DFT results

Within r2SCAN meta-GGA, Ta3NbAs4 (space group #5) is found to have a highest zone-center phonon frequency of the computed cell of 288.6 cm⁻¹ and an energy of mixing ΔE_mix (reference states: TaAs and NbAs, both in space group I41md) of -1.375 meV per atom.